Computed values

Q: What does ωB97M-V//r2SCAN+rVV10 with a CCSD(T) cluster correction give for the etch step (*O)3Si(OH) + HF(g) → (*O)3SiF + H2O(g) (HF replacing OH) on OH-terminated α-cristobalite SiO<sub>2</sub>(101) (4.9 single silanols/nm²) (lateral cell area of 1.63 nm²) (remark: r2SCAN+rVV10 missed its lab check on barriers)?
A: The activation barrier (from the adsorbed state) is 1.37 eV, the transition-state energy (relative to the separated reactants) is 0.79 eV and the reverse barrier (from the adsorbed products) is 1.39 eV.

Q: What does r2SCAN+rVV10 give for the reaction Mo(CO)5* + H2 → Mo(CO)4(H2)* + CO on Si(100)-(2×1), with one H on each dimer atom, carrying the product of Mo(CO)6 → Mo(CO)5* + CO (lateral cell area: 1.18 nm²) (remark: not checked against measurements; a lower path may exist; the ligand could probably leave far faster unaided)?
A: The activation barrier (from the adsorbed state) is 1.53 eV and the transition-state energy (relative to the separated reactants) is 1.47 eV.

Q: What does rev-vdW-DF2//r2SCAN+rVV10 give for the reaction O-H* + HfCp(OMe)3 → O-Hf(OMe)3* + CpH (HfCp(OMe)3 = (cyclopentadienyl)trimethoxohafnium) on β-Si<sub>3</sub>N<sub>4</sub>(0001) with 6.0 × 10¹⁴ cm⁻² OH and 6.0 × 10¹⁴ cm⁻² NH (lateral cell area: 1.50 nm²) (remark: r2SCAN+rVV10 missed its lab check on barriers; a higher saddle may lie on the way; the slab has a lower form)?
A: The activation barrier (from the adsorbed state) is 1.03 eV and the transition-state energy (relative to the separated reactants) is 0.01 eV.